DFT results

Crystal & Symmetry & System & Functional & Remark & Result \\
\hline
ferroelectric orthorhombic hafnium dioxide & - & V_O–V_Hf complex, charge -3, spin 1/2, on the O site with 3 Hf at a mean 2.10 Å, about C1 symmetry, nucleus: O with 2 Hf at 1.93 to 1.99 Å, 3.16 Å from the atom with the most spin & r2SCAN on HSE06 geometries & the electron may be partly the host's own; in a test radical the isotropic part was over 25% off the all-electron value & ¹⁷O hyperfine coupling (Axx + Ayy + Azz)/3 -11.8 MHz; anisotropic part b of the ¹⁷O hyperfine interaction (A∥ = a_iso + 2b) -1.70 MHz \\
quartz (silicon dioxide) & P3_221, #154 & P_O, charge 0, spin 1/2, about C1 symmetry, nucleus: O with 2 Si at 1.61 to 1.62 Å, 3.35 Å from the atom with the most spin & PBEsol on HSE06 geometries & - & ¹⁷O hyperfine coupling (Axx + Ayy + Azz)/3 -9.39 MHz; anisotropic part b of the ¹⁷O hyperfine interaction (A∥ = a_iso + 2b) -1.78 MHz; ¹⁷O quadrupole coupling constant -5.16 MHz; Voronoi spin population of the atom 0.023 electrons \\